Simulation summary

According to DFT-HSE06, a neutral vacant palladium site (Va_{Pd}) (site 2 of 4) in Pd5Bi2 [No. 2] (supercell of 28 atoms, under bismuth-rich conditions) (remark: doubtful: it includes the strain energy of another functional's geometry) has a formation energy of 0.1 eV.
At the DFT-HSE06 level, a neutral sulfur interstitial (S_{i}) in Cd2Zn4S3Se3 [No. 156] (48-atom supercell, elemental reference states) shows a formation energy of 1.6 eV.
At the optPBE-vdW level, a neutral Se vacancy (site 2 of 5) in TiPt2SSe5 [P3m1] (36-atom cell, from the pure elements) (remark: doubtful: it includes the strain energy of another functional's geometry) shows a formation energy of 1.4 eV.
At the DFT-PBEsol level, a neutral Ge-on-Si antisite (next to 6 Ni and 3 Pt) in Pt3Ni5GeSi3 [Pm] (24-atom cell, from the pure elements) shows a formation energy of 0.8 eV.
According to PET-OMat-S (machine-learned potential), a neutral vacant rhodium site (Va_{Rh}) in FeIr2Rh [No. 25] (32-atom supercell, elemental reference states) (remark: not the ground state) has a formation energy of 2.1 eV.
According to DFT-HSE06, a neutral sulfur interstitial (S_{i}) in Cd3Hg3S5Se [No. 1] (36-atom supercell, elemental reference states) (remark: doubtful: it includes the strain energy of another functional's geometry) has a formation energy of 1.8 eV.
According to DFT-r2SCAN, a neutral H interstitial in Y2MnSnO6 [R3] (40-atom cell, from the pure elements) has a formation energy of 1.9 eV.
At the r2SCAN+D3(BJ) level, a neutral Se vacancy (site 2 of 7) in Hf3TiSSe7 [P3m1] (36-atom cell, from the pure elements) shows a formation energy of 4.1 eV.
At the r2SCAN+SOC level, neutral antisite sulfur on the arsenic sublattice (S_{As}) (site 1 of 2) in Sc4As3S [No. 65] (32-atom supercell, elemental reference states) (remark: doubtful: it includes the strain energy of another functional's geometry) shows a formation energy of -1.0 eV.
At the DFT-PBEsol level, a neutral vacant iridium site (Va_{Ir}) in TiIrPt2 [No. 123] (32-atom supercell, elemental reference states) shows a formation energy of 1.8 eV.
At the MACE-MPA-0 (machine-learned potential) level, a neutral vacant lead site (Va_{Pb}) (site 1 of 5) in Pb5SnS5Te [No. 8] (36-atom supercell, elemental reference states) (remark: doubtful: it includes the strain energy of another functional's geometry) shows a formation energy of 1.5 eV.
According to DFT-PBEsol, a neutral vacant zinc site (Va_{Zn}) (next to 4 Se) in BeZn2Se2Te [No. 156] (24-atom supercell, elemental reference states) has a formation energy of 2.8 eV.